Formula, Space group, Method, G0W0 electron lifetime at 2 eV [fs], hot-electron inelastic mean free path at 2 eV calculated with G0W0 [nm], hot-electron inelastic mean free path at 5 eV calculated with G0W0 [nm], Inelastic lifetime τ of 2 eV holes in the G0W0 approximation [fs], Hole IMFP at 2 eV (G0W0) [nm]
AuSb, Fm-3m, G0W0@r²SCAN, 5.9, 8.0, 2.8, 8.1, 9.5
SrCaAl4, F-43m, G0W0@r²SCAN, 9.8, 4.9, 0.9, 4.4, 2.4